DFT results

Crystal, Symmetry, Theory, Photovoltaic efficiency limit for an absorber thickness of 50 nm [%]
ordered K₀.₄Na₀.₆AuH₃, I4/mmm, r2SCAN with independent particles and HSE06's gap, 24.8